First-principles data

1. Y4S3O4 (Amm2), at 4.5 GPa: GGA-PBEsol calculated band gap 2.02 eV
2. monoclinic Fe2Pt3Cu2 (C2/m, no. 12): PBEsol+DMFT largest lasting moment of a d shell in the paramagnet 2.485 μB, largest instantaneous moment of a d shell 2.741 μB
3. cubic AuSnSb (F-43m, no. 216): HSE06 hybrid DFT volume 25.9 Å³ per atom
4. tetragonal Hf4N2O5 (I4cm, no. 108): GGA-PBEsol elastic constant C33 437.4 GPa, elastic constant C44 96.84 GPa, Poisson's ratio (Hill average) 0.285, longitudinal speed of sound in a polycrystal 6.068 km/s, transverse speed of sound in a polycrystal 3.330 km/s, elastic Debye temperature 489.1 K